First-principles data

crystal; space group; functional; arithmetic mean of the Voigt and Reuss shear moduli [GPa]; isotropic Young's modulus in the Voigt–Reuss–Hill (VRH) scheme [GPa]; elastic constant C11 [GPa]; elastic constant C12 [GPa]; elastic constant C13 [GPa]; elastic constant C33 [GPa]
trigonal Mg4SnSiO8; P3m1, No. 156; SevenNet-l3i5 (machine-learned potential); 31.16; 84.76; 133.2; 80.41; 57.18; 281.7